First-principles data

crystal; symmetry; theory; result
Ca2PdBi2; C2/m; r²SCAN+rVV10; DOS at the Fermi level 0.38 per eV per atom
Rh6EuSi4; P-6m2; r²SCAN; "per-atom electron population of the occupied Eu(5d) states 1.9; occupied Eu 5d band center relative to the Fermi level -3.43 eV; per-atom electron population of the occupied Eu(4f) states 6.7; occupied Eu 4f band center relative to the Fermi level -0.29 eV; per-atom electron population of the occupied Rh(4d) states 8.4; occupied Rh 4d band center relative to the Fermi level -2.91 eV"